Calculated properties

According to PET-OMat-S (machine-learned potential), a (112̄0) slab of AsIn₄NP₂ (No. 160) (4.0 Å film) has a surface energy of 0.3 J/m².
According to PBEsol, a (0001) film of aluminium oxide (about 9 Å thick) has a lattice constant a of 4.780 Å, a mean distance to the nearest neighbour of 1.798 Å and a height between the outermost atoms of 6.678 Å.
At the PBEsol level, HfNTi (No. 65) shows a density of states within about 0.2 eV of the Fermi level of 0.456 states/eV per atom.
According to LDA, AlAs₃Ga₃Sb (No. 25) (remark: doubtful: it includes the strain energy of another functional's geometry) has an energy of mixing from Al4As3Sb and Ga4As3Sb in the Pmm2 structure of -5.859 meV/atom.